## Li<sub>24</sub>PbMn<sub>3</sub>Cl<sub>32</sub> (I4/mmm, #139)
r²SCAN+U results
remark: the magnetic order is undecided
largest atomic moment: 4.47 μB
magnetisation: 0.05 T
lead of parallel spins over the best other order: -1 meV per magnetic atom

## Ra<sub>2</sub>Nb<sub>2</sub>O<sub>7</sub> (Cmcm, #63)
DFT-HSE06 results
volume: 15.1 Å³ per atom